Simulation summary

TaCoCu4 intermetallic (space group F-43m) | r²SCAN | density 11.23 g/cm³ | mean distance to the nearest neighbour 2.474 Å | lattice constant a 6.635 Å | mean distance from the Co site to its 16 nearest neighbours 2.780 Å
Ru5CoAl6 (space group Cmmm) | r²SCAN | density 7.742 g/cm³ | mean distance to the nearest neighbour 2.543 Å | lattice constant a 4.181 Å | lattice constant b 12.54 Å | lattice constant c 5.941 Å | mean distance from the Co site to its 8 nearest neighbours 2.543 Å
MgIn2SnN4 (magnesium indium tin nitride) (space group I-42m) | r²SCAN | density 6.017 g/cm³ | mean distance to the nearest neighbour 2.103 Å | lattice constant a 4.921 Å | lattice constant c 9.771 Å | mean distance from the Sn site to its 4 nearest neighbours 2.080 Å
IrI3 (iridium iodide) (space group P-31m) | r2SCAN+rVV10 | density 7.043 g/cm³ | mean distance to the nearest neighbour 2.671 Å | lattice constant a 6.814 Å | lattice constant c 6.719 Å | mean distance from the Ir site to its 6 nearest neighbours 2.671 Å [expt.: IrI3 (monoclinic, C2/m): density 7.4 g/cm³]
Nb, -1% axial strain in the [001] direction | r²SCAN | density 8.573 g/cm³ | mean distance to the nearest neighbour 2.859 Å | shortest distance from Nb to its first shell of neighbours 2.859 Å | longest distance from Nb to its first shell of neighbours 2.859 Å | mean transverse strain 0.371 % [expt.: unstrained Nb (Im-3m): density 8.5 g/cm³ (298 K, rounded value)]
Co4FeVS8 (cobalt iron vanadium sulfide) (space group R3m) | PBEsol | density 5.052 g/cm³ | mean distance to the nearest neighbour 2.118 Å | lattice constant a 6.655 Å | lattice constant c 15.40 Å | mean distance from the Fe site to its 4 nearest neighbours 2.038 Å
BaTl4Sb2 (space group C2/m) | PBEsol | density 8.940 g/cm³ | mean distance to the nearest neighbour 3.103 Å | lattice constant a 10.99 Å | lattice constant b 5.341 Å | lattice constant c 9.359 Å | β of the conventional cell 125.9 °
As1 B4 Ga2 In2 P7 (space group P1), P1 site ordering, fraction of unlike pairs = 25% | HSE06 | density 4.337 g/cm³ | mean distance to the nearest neighbour 2.112 Å | lattice constant a 6.210 Å | lattice constant b 7.105 Å | lattice constant c 7.366 Å
Mn5PtPdNi3 intermetallic (space group Amm2) | PBEsol | density 9.642 g/cm³ | mean distance to the nearest neighbour 2.538 Å | lattice constant a 3.228 Å | lattice constant b 4.015 Å | lattice constant c 20.00 Å | mean distance from the Mn site to its 12 nearest neighbours 2.660 Å
CoPt3 (space group Pm-3m), -0.5% uniaxial strain along [001] | PBEsol | density 19.09 g/cm³ | mean distance to the nearest neighbour 2.703 Å | shortest distance from Co to its first shell of neighbours 2.703 Å | longest distance from Co to its first shell of neighbours 2.712 Å | mean transverse strain 0.186 %
Cd2 S3 Sn4 Te3 (space group P3m1) | r²SCAN | density 6.075 g/cm³ | mean distance to the nearest neighbour 2.959 Å | lattice constant a 4.257 Å | lattice constant c 20.53 Å | mean distance from the Cd site to its 6 nearest neighbours 2.928 Å
PbZn4S3Se2 (space group R3m) | HSE06 | density 5.051 g/cm³ | mean distance to the nearest neighbour 2.440 Å | lattice constant a 3.974 Å | lattice constant c 52.13 Å | mean distance from the Pb site to its 4 nearest neighbours 2.827 Å
Sn2CdS3 (tin cadmium sulfide) (space group I4/mmm) | rVV10 | density 5.063 g/cm³ | mean distance to the nearest neighbour 2.713 Å | lattice constant a 4.126 Å | lattice constant c 17.18 Å | mean distance from the Cd site to its 6 nearest neighbours 2.834 Å
Cd1 O6 Si1 Zn3 (space group R3m) | r²SCAN | density 5.736 g/cm³ | mean distance to the nearest neighbour 1.937 Å | lattice constant a 3.185 Å | lattice constant c 42.78 Å | mean distance from the Si site to its 7 nearest neighbours 1.982 Å
Cr4Co8Sn3Si (chromium cobalt tin silicide) (space group R-3m) | PBEsol | density 8.938 g/cm³ | mean distance to the nearest neighbour 2.441 Å | lattice constant a 4.112 Å | lattice constant c 40.49 Å | mean distance from the Cr site to its 14 nearest neighbours 2.690 Å
La1 N2 O1 Ta1 (space group Fmmm), initial structure: C2/m | HSE06 | density 9.299 g/cm³ | mean distance to the nearest neighbour 2.140 Å | lattice constant a 7.886 Å | lattice constant b 7.999 Å | lattice constant c 8.241 Å | shortest distance from Ta to another atom 2.032 Å